compound  symmetry  method  calculated E$_{CBM}$ − E$_{VBM}$ over the mesh k-points only (may exceed the true E$_{g}$, taken as 0 if below 0.1 eV) [eV]
Cr$_{4}$PtSi  No. 49  PBE  0.00